Computed values

- amorphous oxide of In and Ga in the atomic ratio 2:1, Ga atom (bonded to 5 O; 2.47 Å from the defect) at an O vacancy (charge +2; the missing O was bonded to 2 In and 2 Ga; nearest metals In at 2.1 Å, Ga at 2.2 Å, In at 2.2 Å, Ga at 2.5 Å and Ga at 3.7 Å): LAK on r²SCAN geometries (remark: such values missed their lab check; a learned potential made the glass) ⁷¹Ga quadrupolar coupling constant C_Q 17.8 MHz